Simulation summary

| formula | system | functional | remark | result |
|---|---|---|---|---|
| diamond cubic Si | nearest-neighbor In_{Si}–Au_{Si} pair, spin magnetic moments of 2 and 1 μB in charge states 0 and -1, respectively | hybrid DFT (HSE06) | the spin is unsure; such values missed their lab check | Franck–Condon shift dFC in charge state 0, from the geometry of charge state -1 0.13 eV; mean number of phonons emitted (Huang–Rhys factor) on relaxing in charge state 0 from the charge -1 geometry 9.4; energy of the effective phonon mode at charge 0, 1D configuration coordinate for the 0/-1 transition 14 meV; Franck–Condon shift dFC in charge state -1, from the geometry of charge state 0 0.14 eV; mean number of phonons emitted (Huang–Rhys factor) on relaxing in charge state -1 from the charge 0 geometry 9.6; energy of the effective phonon mode at charge -1, 1D configuration coordinate for the 0/-1 transition 14 meV |
| rutile-phase TiO2 | (111)-oriented film strained by 50% of its lattice mismatch with RuO2, C2/m phase | r²SCAN+rVV10 | not checked against measurements; its symmetry isn't settled | average Ti bond length 1.949 Å; min. Ti bond length 1.903 Å; Ti effective coordination number 5.9; maximum Ti displacement from the ideal position 0.09 Å; maximum O displacement from the ideal position 0.01 Å |
| aqueous reaction HF + H11N5Si3 (SMILES N[Si]1(N)N[SiH2]N[SiH2]N1) → SiF(NH2)2(NHSiH2NHSiH2NH2) | 1 mol dm⁻³ in pure water, undissociated forms, no explicit solvent | PBE0-D3(BJ)/SMD//B3LYP-D4 | checked against only a few measurements; the continuum hydrates HF too weakly | ΔG at 25 °C -67.0 kJ mol⁻¹ |
| adsorbate-free Cu(100) surface | ordered monolayer of the phosphonic acid C4H11O3P (R-PO(OH)2 → RPO3H* + ½ H2, R = butyl), 5.26 × 10¹⁴ molecules/cm², 2 per cell | rev-vdW-DF2 | not checked against measurements; a proton has passed between the heads, so the equation gives their average form | ΔE_rxn per molecule (vs uncoated surface + gas, negative if favourable) -1.96 eV; monolayer formation energy per unit area from the uncoated surface and the gas (negative if favourable) -10.3 eV/nm² |